DFT results

Calculations on orthorhombic HfO₄Sn (Cmmm) with HSE06's gap, shifted by Allen-Heine-Cardona theory (r2SCAN) and a learned potential's expansion (of a structure that only it relaxed) yield a band gap at 300 K, with r2SCAN's phonons of 3.63 eV.

Calculations on trigonal Al₂C₂Ca (P3̄m1) with HSE06's gap, shifted by Allen-Heine-Cardona theory (r2SCAN) and a learned potential's expansion (of a structure that only it relaxed) yield a band gap at 300 K, with r2SCAN's phonons of 1.44 eV.